Simulation summary

Formula	Case	Functional	Remark	Result
dissociation of gaseous GeH(NH₂) into GeH and NH₂	-	CCSD(T)//ωB97X-D3(BJ)	not checked against measurements	ΔE_diss(0 K) 3.77 eV
4H-silicon carbide	Wᵢ defect, 4H polytype, charge +3, spin 1/2, about Cs symmetry, nucleus: W with 6 C at 1.98 to 2.48 Å and 5 Si at 2.25 to 2.50 Å, part of the defect and with the most spin	DD-PBE0 on HSE06 geometries	transition-metal guests' couplings missed their lab check; the orbital term is left out, and may be large; the isotropic part lacks core polarization	dipolar hyperfine constant T(¹⁸³W) (A∥ = A_iso + 2T) -16.4 MHz
silicon	Vac_Si defect, net spin 1 μB at charge -1 and 0 μB at charge -2	HISS	the spin is unsure; one vibration describes it poorly; such barriers missed their lab check, and real ones can be far lower	classical electron capture barrier at charge -1 from the configuration coordinate diagram 0.10 eV; Marcus barrier for electron capture in charge state -1 0.03 eV
EtSH adsorbed on Ru(0001), with a full layer of H in fcc hollows	coverage 0.99 per nm², intact	r²SCAN+rVV10	-	Bader net charge on the adsorbed molecule or its fragments 0.10 e; Δφ upon adsorption -0.65 eV
gaseous P(vinyl)	name: vinylphosphorus	ωB97X-D3(BJ)	-	P–C distance (center to ligand) 1.625 angstrom
ZnO, layered hexagonal, buckling suppressed by constraint, Mg dopant on 16.7% of cation sites	clamped to the wurtzite phase's (0001) plane at +3% biaxial strain, one quasi-random Zn40Mg8O48 cell	DFT-LDA	not checked against measurements	total energy relative to the wurtzite-structure film 94.7 meV per formula unit
shorted metal-ferroelectric-metal structure of Pca2_1 Hf₀.₅Zr₀.₅O₂(001) with Mo(110) as top and bottom electrodes	8 cation planes thick, ordered alloy, bcc Mo strained to fit the film, abrupt single-domain model, polarization counted from cubic fluorite, with 1/2 O added and 1/2 H added for each outermost cation at its top interface, polarized toward the top interface	LDA on r²SCAN+rVV10 geometries	not checked against measurements; includes any change in the interface's reconstruction	energy change from the stoichiometric interface (relative to O2 and H2 at 0 K, uncorrected) -5.12 eV per OH added
Ag/Ir(111) (single adatom)	-	transition-state theory on r²SCAN+rVV10	this method missed its lab check on barriers	site-to-site jump frequency per path along the easiest direction at 25 °C 1.8e+10 s⁻¹; site-to-site jump frequency per path along the easiest direction at 100 °C 4.2e+10 s⁻¹
non-crystalline In–Ga–Zn oxide with [In]:[Ga]:[Zn] = 1:4:1	O atom (bonded to 2 In and 1 Ga at 1.87 to 2.15 Å), defect-free, quenched sample 1	r2SCAN meta-GGA	such values missed their lab check; a learned potential made the glass	nuclear quadrupole coupling constant C_Q of ¹⁷O 4.26 MHz; quadrupole asymmetry parameter η 0.32
gaseous MoCl4Br	name: bromotetrachloromolybdenum	ωB97M-V//ωB97X-D3(BJ)	-	proportion of Mo 4d character in the extra electron's orbital in the optimised anion structure 63 %; proportion of Cl 3p character in the extra electron's orbital in the optimised anion structure 22 %; proportion of Br 4p character in the extra electron's orbital in the optimised anion structure 12 %; RMS radius of the excess-electron orbital in the relaxed anion 1.8 angstrom
interstitial O at the 104° (2 -3 5)/(-1 0 -1) asymmetric grain boundary in MnP-type NiSi	site ranked 1 of 156 from the most stable by a learned potential, 0.79 solute atoms per nm²	RPBE	not checked against measurements; may depend on the cell's size	ΔE_seg relative to the lowest-energy bulk site in NiSi (negative values favor segregation) -2.71 eV
wurtzite AlN alloyed with Lu at 4.17% of the cation sites	stress-free, one quasi-random Al46Lu2N48 cell	HSE06 hybrid DFT	-	vL along c at constant D 10.19 km s⁻¹
gas-phase ion-pair formation e⁻ + HfCpH2 → HfH2⁺ + Cp⁻ + e⁻	-	ωB97M-V//ωB97X-D3(BJ)	not checked against measurements	0 K thermochemical limit for the reaction 10.04 eV
gas-phase reaction TeH(NiPr2) → TeH + NiPr2	-	PBE0-D3(BJ)	-	r(Te-N), leaving ligand, reactant geometry 2.009 angstrom; summed Wiberg-Mayer bond order to the departing ligand 0.92; relaxed stretching force constant of the bond being broken 265 N/m; total Bader charge of the departing ligand in the reactant complex -0.42 e; De (frozen fragment geometries) 212 kJ mol⁻¹
bare Mo(110)	Si atom (bonded to 4 Cl) of intact adsorbed SiCl4, coverage 0.89 per nm²	r²SCAN on r²SCAN+rVV10 geometries	at best metastable, as a reacted form is lower	Q_Bader of Si (ground state) 2.84 e; final-state Bader charge of Si, including the core-hole charge 1.78 e; adsorbate's uptake of Bader electrons in response to core ionisation (overstates the charge transfer) 1.08
tetragonal (P42/nmc) Hf₀.₅Zr₀.₅O₂:Ba with Ba at a cation-site fraction of 6.25% and compensating V_O at an O-site fraction of 3.12%	stress-free, one quasi-random Hf15Zr15Ba2O62 cell	GGA-PBEsol	not checked against measurements; the tetragonal cell is distorted, and is tetragonal only on average	shortest axis of the pseudocubic unit cell 5.108 angstrom; pseudocubic lattice parameter bpc, with apc ≤ bpc ≤ cpc 5.129 angstrom; maximum pseudocubic lattice parameter 5.188 angstrom